1. Li2Tl2SiO4 (C2), gap: G0W0, wavelength: 589, thickness: 500: r²SCAN with independent particles and G0W0's gap, at 589 nm refractive index at 589 nm, if that lies below the direct gap 1.97, birefringence at 589 nm, if that lies below the direct gap 0.099
2. NaLiTe (P6_3mc): r²SCAN formation energy -1.1 eV per atom
3. B2SeS (P63mc): HSE computed least direct gap 3.81 eV
4. Th2AlGe2 (P4/mbm): GGA-PBEsol volume 23 Å³ per atom
5. Tl4(OH)Cl3 (R3m): vdW-DF-cx computed least direct gap 1.57 eV
6. tetragonal GeS2 (I-42d): HSE computed band gap 3.6 eV [observed: GeS2 (phase not stated): band gap = 3.4 eV]
7. tetragonal yttrium oxide chloride: HSE computed band gap 6.4 eV
8. AlI4 (P2_1): rev-vdW-DF2 net magnetic moment 0.0 μB per atom
9. BaThO3 (barium thorium oxide) (Imma): HSE computed band gap 5.1 eV
10. Sr2CaCd3Sb4 (I-42d): r²SCAN density 5.88 g/cm³, energy above competing phases 138 meV/atom, cohesive energy 2.60 eV/atom
11. GeP (germanium monophosphide) (P4/mmm): r²SCAN formation energy 0.1 eV per atom [observed: GeP (C2/m): formation enthalpy = -21 kJ/mol, or -0.109 eV/atom (298.15 K)]
12. PdBeAs (F-43m): r²SCAN computed band gap 0.0 eV
13. ZrOS (zirconium oxide sulfide) (P2_13): rev-vdW-DF2 density 4.96 g/cm³, energy above competing phases 9 meV/atom [observed: density = 4.87 g/cm³ (cubic)]
14. Cu4SI2 (C2): r²SCAN with spin-orbit coupling spin splitting at the valence edge in r2SCAN 62 meV, Rashba coefficient of the valence edge in r2SCAN 0.22 eV Å, share of the valence edge's spins on one axis in r2SCAN 52 %, overall share of the valence edge's spins on one axis in r2SCAN 52 %, spin splitting at the conduction edge in r2SCAN 3 meV
15. NaMoO2(AsO4) (Pca2_1): r²SCAN (remark: without LO-TO splitting) highest zone-center phonon frequency 994 cm⁻¹
16. inverse perovskite lithium strontium hydride (Pm-3m): GGA-PBEsol volume 11 Å³ per atom
17. Ag2PdI6 (C2/m): r²SCAN+rVV10 net magnetic moment 0.0 μB per atom
18. Lu2IrPt (P4/mmm): r²SCAN, from the Fermi surface mean plasma frequency 6.34 eV
19. In3Si2H2S3 (P2_1/m): a fit to the RPA's screening (on r²SCAN's bands) inverse range of the screening 1.17 Å⁻¹
20. Rb2Pb4O7 (P-1): r²SCAN volume 19 Å³ per atom
21. LuAuSi (P-6m2): r²SCAN formation energy -0.8 eV per atom
22. Ta2Nb (I4/mmm): isotropic Eliashberg theory in PBEsol superconducting temperature by isotropic Eliashberg theory 8.8 K
23. Sr3SnTe4 (Pm-3m): r²SCAN+rVV10 net magnetic moment 0.0 μB per atom
24. Pd3Pt5P (Cmcm), wavelength: 633, thickness: 10: GGA-PBEsol mean absorption of a small sphere in water from 400 to 700 nm 14.8 μm² per μm³, mean absorption of a small sphere in water from 700 to 1350 nm 3.1 μm² per μm³, mean ε2 of the transitions between bands from 800 to 2500 nm 72.1
25. NaNbO2 (P63/mmc): HSE (remark: without LO-TO splitting) highest zone-center phonon frequency 715 cm⁻¹
26. Cs2MgSnH6 (Fm-3m): a calculation of effective masses (r²SCAN on HSE06's structure, without spin-orbit coupling) hole mass in the lightest direction 0.46 mₑ, hole mass in the heaviest direction 0.46 mₑ, holes' distance to the next band at their edge 2.14 eV, electrons' least distance to the next band, among the states near their edge 2.63 eV, holes' least distance to the next band, among the states near their edge 2.04 eV, distance from the electrons' edge to the other spin's 0.00 eV
27. tetragonal lead(II) titanate (P4mm): HSE computed band gap 3.1 eV
28. Lu2OsAu (Fm-3m): GGA-PBEsol volume 19 Å³ per atom
29. K3BaBiTe (P-6m2): r²SCAN+rVV10 bulk modulus 20 GPa
30. Na8PdBi7Sb2 (Pm): r²SCAN volume 27 Å³ per atom
31. BaICl (barium chloride iodide) (Pnma): r²SCAN+rVV10 lowest optical vibration 52 cm⁻¹, top vibration frequency 198 cm⁻¹
32. TaSi2P4 (R3m): r²SCAN volume 20 Å³ per atom